Calculations on Fe₄Ni₃Pt (I4/mmm, no. 139) with GGA-PBEsol yield a calculated density of 10.71 g/cm^3, an average distance from each atom to its closest neighbor of 2.525 Å, a cell length a of 5.049 Å, a c-axis length of 7.229 Å, an average nearest-neighbor distance around Pt (CN = 12) of 2.535 Å and an average nearest-neighbor distance around Ni (CN = 12) of 2.535 Å.
With r²SCAN, we obtain for a neutral Ni self-interstitial (Niᵢ) in La₄Pt₃Ni (Pmm2, no. 25) (32-atom cell, μ_i = μ_i(pure element)) an E_form of 0.46 eV.
Calculations on In₃AlN₄ (R3̄m, no. 166) with r2SCAN+rVV10 yield an atomic volume of 11.4 A^3/atom.
With HSE, we obtain for the CrIr₅ (010) surface (Cmmm, no. 65) (11.4 Å thick) (remark: doubtful) a work function Φ of 5.44 eV.
Calculations on a neutral O monovacancy (V_O) in InSb₂O₄Br (P4/mmm, no. 123) (32-atom simulation cell) with HSE yield a calculated energy separation between the highest filled and lowest empty states of 1.008 eV.
Calculations on the (11-20) surface of RuTlTeO6 (P312) (7.9 Å film) with HISS (remark: doubtful: it includes the strain energy of another functional's geometry) yield an E_surf of 1.00 J/m^2.
Calculations on Cu at the Au position (Cu_Au) in La₂Au (Pnma, no. 62) (site fraction 1/8) with HSE (remark: doubtful: it includes the strain energy of another functional's geometry) yield a ΔE_sub of 1.48 eV.
With mBEEF, we obtain for a 2D slab of PbAt₂ (P6₃mc, no. 186) (2-layer) a calculated smallest direct gap of 2.216 eV.
Calculations on Ba₂V₃O₉ (P2₁, no. 4) with SCAN+rVV10 yield a calculated largest energy gap near the Fermi level of 1.249 eV and a calculated energy separation between the highest filled and lowest empty states of 0.877 eV.
Calculations on Cu₂BSe₃ (Cmc2₁, no. 36) with GGA-PBEsol yield an electronic density of states near the Fermi level (within about 0.4 eV) of 0.517 states/eV per atom.
With GGA-PBEsol, we obtain for the CdGe₂O₅ (100) surface (P1̄, no. 2) (9.7 Å thick) a CBM depth below vacuum of 5.40 eV.
With HISS+SOC, we obtain for Bi at the Sb position (Bi_Sb) (site 3 of 4) in HgGa₄Sb₄Te (R3m, no. 160) (site fraction 1/16) a calculated largest energy gap near the Fermi level of 0.376 eV and a calculated energy separation between the highest filled and lowest empty states of 0.376 eV.
Calculations on Ta₄V₂MnCo₅ (Amm2, no. 38) with r²SCAN yield a calculated density of 12.29 g/cm^3, an average distance from each atom to its closest neighbor of 2.494 Å, a cell length a of 7.701 Å, a unit cell dimension b of 4.891 Å, a c-axis length of 8.433 Å and an average nearest-neighbor distance around Mn (CN = 12) of 2.637 Å.
With LDA, we obtain for Ir2Cu2S3O3 (Cm) (remark: doubtful: it includes the strain energy of another functional's geometry) a mixing energy relative to IrCuO₃ and IrCuS₃ in the C2/m structure of 115.4 meV/atom.
With r²SCAN, we obtain for GaAl₆BN₈ (P4̄m2, no. 115) a cell length a of 6.088 Å and a c-axis length of 4.279 Å.
With GGA-PBEsol, we obtain for a (101̄0) thin film of CaMgAu₂ (~9 Å thick, indexed on the ordered crystal's axes, outermost Au replaced by Zn) an average distance from each atom to its closest neighbor of 2.783 Å, a distance between the outermost atomic planes of 7.920 Å and a distance from a substituent to the closest unsubstituted atom of the slab of 2.728 Å.